Simulation summary

HSE06 ΔSCF on r2SCAN geometries gives a Ga atom (with a share of the trapped electrons; neighbours O at 1.87, 1.90 and 1.92 Å; nearest metal Zn at 2.32 Å; 4.51 Å from the defect) at interstitial H (charge -1; as a hydroxyl; nearest metals Zn at 2.3 Å, Zn at 2.4 Å, Ga at 2.6 Å, Zn at 2.9 Å and Ga at 2.9 Å) in amorphous Ga-Zn oxide (Ga:Zn = 1:1) (remark: not checked against measurements; a learned potential made the glass; metals trap two of the electrons; includes a lasting rearrangement of the glass; without the cell's charged background, about 0.2 eV higher per unit of positive charge) a core-level Ga 2p binding-energy shift (relative to its element's mean in the defect-free film) of -0.52 eV. LAK on r2SCAN geometries gives an O atom (bonded to 1 Ga and 3 Zn; 3.86 Å from the defect) at interstitial H (charge -1; as a hydroxyl; nearest metals Zn at 2.3 Å, Zn at 2.3 Å, Zn at 2.4 Å, Zn at 2.4 Å and Zn at 2.5 Å) in a-GaZnO (Ga:Zn = 1:5) (remark: such values missed their lab check; a learned potential made the glass; it may ionize in a larger cell; metals trap two of the electrons, and in HSE06 such forms are almost never as stable as charge +1; includes a lasting rearrangement of the glass) a quadrupole coupling C_Q of ¹⁷O of -2.74 MHz. DFT-HSE06 predicts that Ga substituting for Zr neighboring Al substituting for Zr (Ga_{Zr}–Al_{Zr}) in monoclinic ZrO2 in P21/c, No. 14 (charge -1, spin 1/2, about C1 symmetry, nucleus: Zr with 7 O at 2.05 to 2.28 Å, 3.44 Å from the atom with the most spin) (remark: this charge is never the stable one; the isotropic part lacks core polarization) has an axial ⁹¹Zr hyperfine coupling b (A∥ = a + 2b) of -0.26 MHz. binary-encounter-Bethe (BEB) theory on G0W0 levels//ωB97X-D3(BJ) gives gaseous NiCl2(cod) (name: dichloro(1,5-cyclooctadiene)nickel) (remark: not checked against measurements) an electron-impact ionization rate coefficient (Maxwellian electrons, kT = 2 eV) of 7.2e-16 m³/s, an electron-impact ionization rate coefficient (Maxwellian electrons, kT = 3 eV) of 5.9e-15 m³/s, an electron-impact ionization rate coefficient (Maxwellian electrons, kT = 5 eV) of 3.9e-14 m³/s and an electron-impact ionization rate coefficient (Maxwellian electrons, kT = 10 eV) of 2e-13 m³/s. DFT-r2SCAN gives the Σ33 [1-10] symmetrical tilt boundary with a (118) boundary plane in f.c.c. copper (remark: not checked against measurements; a lower structure may exist; may depend on the cell's size) a work of separation to the crystal's plain, relaxed faces of 2.96 J/m². HSE06-D3//r2SCAN+rVV10 predicts that trisilylamine adsorbed on GaN(0001), with OH on three in four of the top Ga atoms and H2O on the rest (coverage 0.95 per nm², intact) (remark: not checked against measurements; the slab has an unscreened polarization field; the surface is metastable, as it has a lower form) has an adsorption energy (negative if bound) of -0.58 eV. PBEsol ΔSCF on r2SCAN+rVV10 geometries predicts that a Cl atom (in Cl3Ti; bonded to Ti, and to In of the surface) of reacted TiCl4 (split into Cl3Ti (on In and O) and Cl (on In)) on adsorbate-free In2O3(111) in the bixbyite structure (θ = 0.56 nm⁻²) (remark: its lab check passed, but had no case like this; other products may be lower) has a core-level Cl 2p3/2 binding energy (from the vacuum level of the adsorbate-free surface, calibrated to one measured line) of 203.83 eV. PBEsol on HSE06 geometries predicts that Sc substituting for Hf (Sc_{Hf}) in monoclinic HfO2 (charge +1, spin 1, about C1 symmetry, nucleus: Hf with 7 O at 2.04 to 2.24 Å, 2.16 Å from the atom with the most spin) (remark: a lower, rearranged state exists) has a net spin on the atom (in its Voronoi cell) of -0.009 electrons. DFT-PBEsol predicts that the band of the antisymmetric Hf-O stretch of OH bonded to Hf (mixed with the bend of OH bonded to Hf; one mode per cell) at the reacting site before the step O-Hf(C5H5)(OH)2* + H2O → O-Hf(OH)3* + CpH (earlier: HfCp(NMe2)3 binds at O-H and loses NMe2 as HNMe2, then H2O replaces the grafted group's NMe2 with OH, releasing HNMe2 (twice)) on Q³ α-cristobalite SiO2(101) surface (4.9 SiOH nm⁻²) (supercell cross-section 1.6 nm²) (remark: not checked against measurements) has an infrared intensity (per cell, field normal to the surface) of 1.1 km/mol. optB86b-vdW on r2SCAN geometries predicts that Mn on Si's site in Ti3SiC2 in P63/mmc (remark: not checked against measurements) has a solution energy (against bulk Mn and bulk Si) of 1.73 eV. HSE06 ΔSCF on r2SCAN+rVV10 geometries gives a Cl atom (bonded to Al; accepting an H bond from O; one of 3 alike) of intact adsorbed AlCl3 on AlN(0001), with OH on three in four of the top Al atoms and H2O on the rest (coverage 1.00 per nm²) (remark: not checked against measurements; the slab has an unscreened polarization field; the surface is metastable, as it has a lower form; a bond of the surface opens) a core-level Cl 2p3/2 binding-energy shift (relative to Cl bonded to Al in gaseous AlCl3) of -3.84 eV. DFT-r2SCAN gives a Ga atom (bonded to 5 O; 2.43 Å from the defect) at interstitial H (charge -1; as a hydroxyl; nearest metals Ga at 2.4 Å, In at 2.7 Å, Ga at 2.8 Å, Ga at 3.0 Å and Ga at 3.0 Å) in non-crystalline In–Ga–Zn oxide with [In]:[Ga]:[Zn] = 3:2:1 (remark: such values missed their lab check; a learned potential made the glass; metals trap two of the electrons, and in HSE06 such forms are almost never as stable as charge +1) a quadrupole coupling C_Q of ⁷¹Ga of -14.7 MHz and a field-gradient asymmetry η of 0.80. detailed balance with unit sticking on r2SCAN+rVV10//rev-vdW-DF2 gives Al(C2H5)3 adsorbed on Al-terminated D023-ZrAl3(110) (remark: the same calculation in rev-vdW-DF2 missed its lab check on binding energies; some starts fell apart, so it may be short-lived) a log10 of the desorption rate constant in s⁻¹ (200 °C) of 3.1, a log10 of the desorption rate constant in s⁻¹ (300 °C) of 5.8 and a log10 of the desorption rate constant in s⁻¹ (400 °C) of 7.7. HSE06 on r2SCAN geometries gives an H atom (neighbours In at 1.84 Å (which has 5 O), In at 1.96 Å (5 O); nearest O at 2.72 and 2.77 Å) at interstitial H (charge -1; as H on metal; nearest metals In at 1.8 Å, In at 2.0 Å, Zn at 2.9 Å, Zn at 3.1 Å and In at 3.4 Å) in a-InZnO (In:Zn = 2:1) (remark: such values missed their lab check, which had only other elements; a learned potential made the glass; usually not the lowest form at this charge) a quadrupole coupling C_Q of ²H of 0.069 MHz and a field-gradient asymmetry η of 0.07. rev-vdW-DF2 gives the surface reaction CHCHCCH(O)CH2CH2CCH* + O* ⟶ CHCHCCH(O)CH2CH2CC* + OH* on the Rh(100) slab (remark: not checked against measurements) a reaction energy (each species adsorbed separately) of -0.06 eV. RPBE on r2SCAN geometries predicts that Nb on W's site in amorphous W4N (mean over sites) (remark: not checked against measurements; a learned potential made the glass; only 2 sites gave a value; sites were chosen for an easy hop of the host's atom) has a binding energy to a neighbouring W vacancy (positive if they attract) of 0.13 eV and an activation energy of the vacancy hop relative to W's own (barrier difference less binding) of -0.71 eV. binary-encounter-Bethe (BEB) theory on G0W0 levels//ωB97X-D3(BJ) predicts that gaseous IrMe (name: methyliridium) (remark: not checked against measurements) has a peak total electron-impact ionization cross section of 11.2 Å² and an electron energy at the peak of the ionization cross section of 66 eV. r2SCAN+rVV10 predicts that a single Al adatom on Zr(0001) (remark: this method missed its lab check on metal adatoms; the slab's magnetism may be an artefact) has an adsorption energy from the free atom (negative if bound) of -3.715 eV. DFT-HSE06 gives an O atom (bonded to 1 H at 0.97 Å, 2 Zn at 2.00 to 2.10 Å and 1 In at 2.24 Å; bonded to the added H; 2.6 Å into the amorphous InGaZnO4 from the interface) at an O vacancy with added H and F (charge +2; 0.9 Å into the amorphous InGaZnO4 from the interface) in a stack of model 2 of an amorphous SiO2 film on amorphous InGaZnO4 (remark: one small model of the interface) an intrinsic-atomic-orbital (IAO) charge of O (ground state) of -0.97 e. PBE0-D3(BJ)/SMD//B3LYP-D4 gives the breaking of the Ge-Si bond in a cluster model of SiGe, GeH2(SiH3)-SiH3, on reaction with OH⁻ in the aqueous phase (etchant at 1 mol/L, no additional explicit waters, direct adduct-free path) (remark: this method missed its lab check; no saddle was found, so a constrained structure stands in for it; with so few waters the separated reactants lie too high, so the etchant seems too reactive) a Gibbs energy of the first transition state relative to the separated reactants (Ge-O forms and Ge-Si breaks, 25 °C) of 71.9 kJ/mol. DFT-HSE06 gives B on Si's site next to Cl on C's site in 4H-SiC in P63mc (in its lowest form at each charge) (remark: not checked against measurements) a lowest principal value of the elastic dipole (positive if it expands the crystal) (charge 0) of 2.4 eV, a middle principal value of the elastic dipole (positive if it expands the crystal) (charge 0) of 7.3 eV and a highest principal value of the elastic dipole (positive if it expands the crystal) (charge 0) of 13.0 eV. rev-vdW-DF2 gives a single Y adatom on diamond(111) with one H on each top C atom (remark: the same calculation in r2SCAN+rVV10 missed its lab check on metal adatoms) an adsorption energy from the free atom (negative if bound) of -0.254 eV. RPBE predicts that HfB2 in P6/mmm, No. 191 (AlB2 prototype, [2-1-10] tensile loading, all other stresses zero) (remark: past the first instability in r2SCAN) has a true tensile stress (at 27.5% tensile strain) of 57.2 GPa, a true tensile stress (at 30% tensile strain) of 56.4 GPa and a true tensile stress (at 32.5% tensile strain) of 54.9 GPa. rev-vdW-DF2 predicts that Al(CH3CH(CH2)CH3)I2 adsorbed on Al/Cu-terminated η2-CuAl(001) (axes b < c < a) (remark: this method missed its lab check) has an adsorption energy (negative if bound) of -2.47 eV and a formation energy (against Al(s), CH4(g), HI(g) and H2(g)) of -1.87 eV. PBEsol on r2SCAN+rVV10 geometries gives FE PbZr0.5Ti0.5O3 (tetragonal, P4mm, (001) orientation) contacted on both sides by VN(001) electrodes shorted together (17 cation planes thick, ending in (Zr,Ti)O2, ordered alloy, rock-salt VN strained to fit the film, abrupt single-domain model) (remark: the same calculation in HSE06 missed its lab check; sensitive to spin; carriers spilled into the film in r2SCAN+rVV10, so barriers and fields reflect a pinned band edge, not the interface) an electron barrier (interface that the polarization points away from) of 0.37 eV, an electron barrier (interface that the polarization points toward) of -0.29 eV, a hole barrier (interface that the polarization points away from) of 2.03 eV and a hole barrier (interface that the polarization points toward) of 2.69 eV. r2SCAN+rVV10 gives the reaction Mg-O + HF → Mg-F + H-O of one molecule with one Mg-O bond in non-crystalline CaMgSi2O6 (one 1.92-Å bond chosen as typical, the Mg under attack bonded to 4 O, the departing O to 1 Si, 1 Mg and 1 Ca at 128° and 133° to that bond) (remark: this method missed its lab check on reaction energies; a learned potential made the glass; other bonds change too; the search is unsure in glasses with a metal; the molecule falls apart with no barrier; the attacked bond doesn't fully break) a free energy of reaction (each gas at 1 bar, 25 °C) of 0.08 eV, a free energy of reaction (each gas at 1 bar, 400 °C) of 0.68 eV and a free energy of reaction (each gas at 1 bar, 900 °C) of 1.45 eV. rev-vdW-DF2 predicts that atomic Mg on a single PtSe2 sheet (1T polytype, isolated adatom) (remark: the same calculation in r2SCAN+rVV10 missed its lab check on barriers) has a hopping diffusion barrier in the easiest direction of 0.211 eV. B3LYP-D4/C-PCM predicts that F⁻-induced cleavage of the Ge–O bond in a Ge(OH)3-OSiH3 cluster representing the oxide of SiGe in water (4 extra explicit H2O, [etchant] = 1 M, associative pathway) (remark: this method missed its lab check) has a Gibbs energy rise at 25 °C (between the two points that set ωB97M-V's barrier) of 47.4 kJ/mol. r2SCAN with a full core hole predicts that an O atom (neighbours Ga at 1.93 Å (which has 5 O), Zn at 1.98 Å (4 O), In at 2.25 Å (5 O), In at 2.37 Å (5 O); 2.55 Å from the defect) at an O vacancy (charge 0; the missing O was bonded to 1 In, 1 Ga and 1 Zn; nearest metals Ga at 1.4 Å, In at 1.8 Å, Zn at 2.0 Å, In at 3.6 Å and In at 3.8 Å) in non-crystalline In–Ga–Zn oxide with [In]:[Ga]:[Zn] = 2:1:1 (1 eV broadening applied, energy calibrant: measured ZnO peak) (remark: such values missed their lab check; a learned potential made the glass) has an onset of the O K-edge absorption (where the cross-section reaches 0.25 Mb) of 531.54 eV, a centroid of the O K-edge absorption (over 528 to 548 eV) of 538.54 eV, a peak energy of the O K-edge absorption (1st of 4 peaks) of 533.6 eV, a peak energy of the O K-edge absorption (2nd of 4 peaks) of 536.8 eV, a peak energy of the O K-edge absorption (3rd of 4 peaks) of 540.2 eV and a peak energy of the O K-edge absorption (4th of 4 peaks) of 543.6 eV. optB88-vdW//rev-vdW-DF2 gives Al(CH3)2* + CuCl* → Al(CH3)2Cl* + Cu* over the Al/Cu-terminated (101) face of theta-CuAl2 (remark: the same calculation in rev-vdW-DF2 missed its lab check; the saddle is only one stage's, and another may be higher; DFT didn't follow the whole path; the top lies below the separated reactants or products) an activation barrier from the separately adsorbed reactants of -0.08 eV. RPBE on r2SCAN geometries predicts that vacancy-mediated migration of Nb in RhAl in Pm-3m, No. 221 (occupying the Al lattice site, associated with a missing Al atom) (remark: not checked against measurements) has a solute-vacancy binding energy (positive if they attract) of 0.13 eV. LAK on r2SCAN geometries gives an In atom (with a share of the trapped electrons; neighbours O at 2.25, 2.27, 2.31, 2.36 and 2.41 Å; nearest metal Zn at 3.03 Å; 1.91 Å from the defect) at an O vacancy (charge 0; the missing O was bonded to 3 In; nearest metals In at 1.9 Å, In at 2.0 Å, In at 2.6 Å, Ga at 2.7 Å and Ga at 3.2 Å) in non-crystalline In–Ga–Zn oxide with [In]:[Ga]:[Zn] = 2:1:3 (remark: such values missed their lab check, which had only other elements; a learned potential made the glass) a quadrupole coupling C_Q of ¹¹⁵In of 157 MHz and a field-gradient asymmetry η of 0.64.